## amorphous HfO2 with 6.7 OH per nm², reaction SiMe3(NHSiMe3) → SiMe3* + NHSiMe3* (with one of the surface's OH pulled off it and onto the Si, so that the unit has no bond to the surface; SiMe3(NHSiMe3) = hexamethyldisilazane), 1.19 nm² cell
r2SCAN+rVV10 results
remark: a product has no bond to the surface, and might desorb; one patch of a glass that a learned potential made
length of the new Si-O bond in the product: 1.67 Å
length of the new N-Hf bond in the product: 2.08 Å